- La2 O2 S1 Te1 (space group C2/m), (4,4) superlattice: r2SCAN meta-GGA mean distance from S to its nearest neighbour 2.282 Å, mean distance from Te to its nearest neighbour 2.589 Å